Calculated properties

BEEF-vdW gives Cu5Mg(10-10) surface (space group #155) (3.9 Å thick film) a density of states within about 0.2 eV of the Fermi energy of 0.370 states/eV per atom.
r2SCAN gives the (110) surface of AgCu4Zn5 (space group P4/mmm) (4.0 Å film) (remark: doubtful) a density of states within about 0.2 eV of the Fermi energy of 0.324 states/eV per atom.
PBEsol predicts that AgAu5Pd6(001) surface (space group #10) (20.6 Å thick film) has a density of states within about 0.2 eV of the Fermi energy of 0.719 states/eV per atom.
PBEsol gives AuBa(100) surface (space group #62) (12.4 Å thick film) a density of states within about 0.2 eV of the Fermi energy of 0.771 states/eV per atom.
r²SCAN+rVV10 predicts that ordered V2In0.5Ga0.5C (space group #187) has a density of states within about 0.2 eV of the Fermi energy of 0.589 states/eV per atom.
HISS+SOC gives Au3Lu (space group #59) a density of states within about 0.2 eV of the Fermi energy of 0.303 states/eV per atom.
rVV10 gives a sheet of GeTe (space group R-3m) (4 layers) a density of states within about 0.2 eV of the Fermi energy of 0.054 states/eV per atom.
HISS gives MnMo5Nb6(001) surface (space group #71) (20.2 Å thick film) a density of states within about 0.2 eV of the Fermi energy of 0.601 states/eV per atom.
HSE06 gives Zn3Cu2Au4(010) surface (space group #12) (3.8 Å thick film) (remark: doubtful) a density of states within about 0.2 eV of the Fermi energy of 0.291 states/eV per atom.
HSE12+SOC gives Mo2WSi6 (space group #69) a density of states within about 0.2 eV of the Fermi energy of 0.046 states/eV per atom.
PBEsol gives AlMoHf6(100) surface (space group #139) (9.0 Å thick film) a density of states within about 0.2 eV of the Fermi energy of 0.951 states/eV per atom.
r²SCAN+SOC gives ZrTiSn (space group P4/nmm) a density of states within about 0.2 eV of the Fermi energy of 0.901 states/eV per atom.
r²SCAN+SOC predicts that W3Nb2Ta(101) surface (space group #123) (12.2 Å thick film) has a density of states within about 0.2 eV of the Fermi energy of 0.811 states/eV per atom.
PBEsol gives Zr2Hf3C2N3 (space group #107) a density of states within about 0.2 eV of the Fermi energy of 0.246 states/eV per atom, an arithmetic mean of the Voigt and Reuss shear moduli of 190.9 GPa, a VRH Young's modulus of 461.8 GPa, a c11 of 507.1 GPa, a c12 of 179.2 GPa and a c13 of 109.6 GPa.
HSE06 predicts that Ir2Nb2Mg (space group #127) has a density of states within about 0.2 eV of the Fermi energy of 0.493 states/eV per atom.
vdW-DF2 predicts that the (001) surface of Au4Cu4Sn (space group I4/m) (6.5 Å film) (remark: doubtful) has a density of states within about 0.2 eV of the Fermi energy of 0.436 states/eV per atom.